Within PBE, SnSi5Ge6 (#8) is found to have a hole effective mass (harmonic mean over directions) of 0.102 m0.
A freestanding sheet of Zn2PI (#160) (2 ML) was studied in rev-vdW-DF2, where its hole effective mass (harmonic mean over directions) equals 0.169 m0.
In4Ga2Se5S (Cm) was studied in PBE+D3(BJ), where its hole effective mass (harmonic mean over directions) equals 0.168 m0.
Within PBE, LiSbTe2 (#164) is found to have a hole effective mass (harmonic mean over directions) of 0.276 m0, a G_Hill of 18.50 GPa, a Young's modulus (Voigt–Reuss–Hill average) of 46.18 GPa, a single-crystal elastic constant C11 of 61.78 GPa and a single-crystal elastic constant C12 of 20.62 GPa.
Within PBE, In3Ga3AsP5 (Cm) is found to have a hole effective mass (harmonic mean over directions) of 0.144 m0.
Within AM05, the potassium sodium niobium oxide K2NaNb3O9 (#156) (remark: doubtful) is found to have a hole effective mass (harmonic mean over directions) of 1.607 m0.
Tl2SeS (Ima2) was studied in optB86b-vdW, where its hole effective mass (harmonic mean over directions) equals 0.514 m0.
Within PBE, half-Heusler TiNiSi is found to have a hole effective mass (harmonic mean over directions) of 1.117 m0, a G_Hill of 92.41 GPa, a Young's modulus (Voigt–Reuss–Hill average) of 231.4 GPa, a single-crystal elastic constant C11 of 261.4 GPa and a single-crystal elastic constant C12 of 102.5 GPa.
Within WC, HfGeO4 (#13) (remark: doubtful) is found to have a hole effective mass (harmonic mean over directions) of 2.656 m0.
A freestanding sheet of CdTeMoO6 (#113) (2 ML) was studied in PBE (remark: doubtful), where its hole effective mass (harmonic mean over directions) equals 2.128 m0.
YScAlInN4 (#25) was studied in PBEsol (remark: doubtful), where its hole effective mass (harmonic mean over directions) equals 0.566 m0.
the scandium aluminum indium nitride Sc2AlIn3N6 (#10) was studied in r²SCAN (remark: doubtful), where its hole effective mass (harmonic mean over directions) equals 0.673 m0.
Within PBE, the yttrium scandium fluoride YScF6 (#225) (remark: doubtful) is found to have a hole effective mass (harmonic mean over directions) of 4.002 m0.
Within PBEsol+D3(BJ), the indium gallium aluminum oxide In2GaAlO6 (#146) (remark: doubtful) is found to have a hole effective mass (harmonic mean over directions) of 1.590 m0.
Within LDA, Al4PSbAs2 (#8) is found to have a hole effective mass (harmonic mean over directions) of 0.224 m0.
Within PBE+D3(BJ), the indium gallium selenide In3GaSe4 (#6) is found to have a hole effective mass (harmonic mean over directions) of 0.120 m0.